First-principles data

crystal & symmetry & system & method & remark & result \\
\hline
pseudocubic Si3P4 & P-43m & +0.75% biaxial strain in the (110) plane & PBEsol & - & strain energy per atom 1.109 meV/atom; mean in-plane stress (negative in compression) 1.315 GPa \\
Zn5S2Se3 & Imm2 & -2.4% uniaxial strain along [010] & Stillinger-Weber (force field) & - & strain energy per atom 3.474 meV/atom; σ (uniaxial, tension positive) -2.251 GPa \\
hexagonal TlY$_{2}$CsSe$_{4}$ & P$\bar{6}$m2 & -0.5% uniaxial deformation along [0001] & PET-MAD-S 1.6 (machine-learned potential) & - & strain energy per atom 0.142 meV/atom; σ (uniaxial, tension positive) -0.295 GPa \\
MgGaAlSeSTe2 & P1 & +1.5% biaxial strain in the (010) plane, other dimensions held & r2SCAN & - & strain energy per atom 3.525 meV/atom; mean in-plane stress (negative in compression) 1.290 GPa \\
tetragonal Al$_{2}$InNAs$_{2}$ & I$\bar{4}$m2 & +3% biaxial strain parallel to (001) & SevenNet-0 (machine-learned potential) & - & strain energy per atom 9.780 meV/atom; mean in-plane stress (negative in compression) 3.014 GPa \\
rhombohedral Zn$_{3}$Cd$_{2}$S$_{2}$Se$_{3}$ & R3m & +2% biaxial strain parallel to (11$\bar{2}$0) & r2SCAN+D4 & - & strain energy per atom 6.516 meV/atom; mean in-plane stress (negative in compression) 2.209 GPa \\
AgHg2GaTe4 & I-42m & +2.4% biaxial strain in the (001) plane, other dimensions held & r2SCAN & - & strain energy per atom 10.31 meV/atom; mean in-plane stress (negative in compression) 1.944 GPa \\
trigonal Sn$_{2}$ZrS$_{3}$Se$_{3}$ & P3m1 & +1.5% uniaxial deformation along [11$\bar{2}$0] & SCAN+rVV10 & - & strain energy per atom 1.420 meV/atom; σ (uniaxial, tension positive) 1.596 GPa \\
rhombohedral Bi$_{2}$Sr$_{3}$Se$_{6}$ & R$\bar{3}$m & -1.5% uniaxial deformation along [1$\bar{1}$00] & rVV10 & - & strain energy per atom 1.212 meV/atom; σ (uniaxial, tension positive) -0.840 GPa \\
tetragonal Sn$_{2}$Rh & I4/mcm & +3% biaxial strain parallel to (110) & MACE-MPA-0 (machine-learned potential) & - & strain energy per atom 20.96 meV/atom; mean in-plane stress (negative in compression) 5.128 GPa \\
Ga2Se2Te & I41md & +0.5% uniaxial strain along [001] & PBEsol & - & strain energy per atom 0.081 meV/atom; σ (uniaxial, tension positive) 0.182 GPa \\
tetragonal CuFr$_{5}$O$_{2}$Te & P4/mmm & -3% biaxial strain parallel to (110) & PBEsol & - & strain energy per atom 7.517 meV/atom; mean in-plane stress (negative in compression) -1.096 GPa \\
Si4Ge3Sn & Cm & -1% biaxial strain in the (001) plane & HSE06 & - & strain energy per atom 2.081 meV/atom; mean in-plane stress (negative in compression) -1.450 GPa \\
rhombohedral Na$_{2}$SiSeO$_{6}$ & R3 & +2.25% biaxial strain parallel to (11$\bar{2}$0) & r2SCAN+D4 & - & strain energy per atom 7.124 meV/atom; mean in-plane stress (negative in compression) 4.678 GPa \\
cubic NiIrBa$_{2}$O$_{6}$ & Fm$\bar{3}$m & +3% biaxial strain parallel to (001) & r2SCAN & doubtful: two programs disagree under PBEsol & strain energy per atom 14.74 meV/atom; mean in-plane stress (negative in compression) 5.715 GPa \\
rock-salt zinc monoxide & - & +0.5% uniaxial deformation along [001] & rigid-ion Morse (force field) & - & strain energy per atom 0.177 meV/atom; σ (uniaxial, tension positive) 1.237 GPa \\
cinnabar mercury(II) telluride & - & under +3.6% shear between [11$\bar{2}$0] and [0001] & MACE-MPA-0 (machine-learned potential) & - & strain energy per atom 1.775 meV/atom; σ$_{shear}$ 0.474 GPa \\
orthorhombic Th$_{2}$NiMgN$_{4}$ & Pmm2 & under +3% shear between [001] and [100] & HSE12s & - & strain energy per atom 0.716 meV/atom; σ$_{shear}$ 0.512 GPa \\
trigonal Sn$_{2}$Ir$_{2}$Cd & P$\bar{3}$m1 & +1% biaxial strain parallel to (0001) & CHGNet 0.3.0 (machine-learned potential) & - & strain energy per atom 1.369 meV/atom; mean in-plane stress (negative in compression) 0.980 GPa \\
YInAl2N4 & I-4 & +3% biaxial strain in the (001) plane & r2SCAN & - & strain energy per atom 7.496 meV/atom; mean in-plane stress (negative in compression) 2.763 GPa \\
tetragonal beryllium monoxide & P4$_{2}$/mnm & +2% biaxial strain parallel to (110) & PBEsol & - & strain energy per atom 7.703 meV/atom; mean in-plane stress (negative in compression) 8.993 GPa \\
Be$_{2}$ZnHgS$_{4}$ & P-42m, no. 111 & (001) biaxial strain, ε = +0.5% & r2SCAN & - & strain energy per atom 0.301 meV/atom; mean in-plane stress (negative in compression) 0.524 GPa \\
rhombohedral ZnMgO$_{2}$ & R3m & -1% biaxial strain parallel to (0001) & r2SCAN & - & strain energy per atom 2.135 meV/atom; mean in-plane stress (negative in compression) -2.772 GPa \\
La2FeAlO6 & I4/m & -1.5% biaxial strain in the (001) plane & r2SCAN & not the ground state; doubtful: two programs disagree under PBEsol & strain energy per atom 5.477 meV/atom \\
chalcopyrite AISe & - & +1.5% biaxial strain parallel to (110) & r2SCAN & - & strain energy per atom 2.808 meV/atom; mean in-plane stress (negative in compression) 1.072 GPa \\
tetragonal ZrCs$_{2}$Br$_{5}$I & I4mm & -1.6% biaxial strain parallel to (100) & PBEsol & - & strain energy per atom 1.314 meV/atom; mean in-plane stress (negative in compression) -0.370 GPa \\
orthorhombic B$_{3}$As$_{2}$Sb & Imm2 & +2.4% biaxial strain in (010), no Poisson relaxation & PBEsol & - & strain energy per atom 16.74 meV/atom; mean in-plane stress (negative in compression) 7.138 GPa \\
SnGe12Si3 & P3m1 & +3% biaxial strain in the (0001) plane & LDA & - & strain energy per atom 20.57 meV/atom; mean in-plane stress (negative in compression) 4.664 GPa \\
rhombohedral HfBi$_{2}$MgO$_{6}$ & R3 & under +3% shear between [11$\bar{2}$0] and [0001] & r2SCAN & - & strain energy per atom 1.349 meV/atom; σ$_{shear}$ 1.033 GPa \\
cubic RuSr$_{2}$H$_{6}$ & Fm$\bar{3}$m & +2% biaxial strain parallel to (001) & mBEEF & - & strain energy per atom 3.213 meV/atom; mean in-plane stress (negative in compression) 2.257 GPa \\
tetragonal InAlN$_{2}$ & P$\bar{4}$m2 & +1% uniaxial deformation along [100] & SOGGA11 & - & strain energy per atom 0.832 meV/atom; σ (uniaxial, tension positive) 1.980 GPa \\
trigonal NbHfZrN$_{3}$ & P3m1 & -2.25% biaxial strain parallel to (0001) & rev-vdW-DF2 & doubtful & strain energy per atom 16.90 meV/atom \\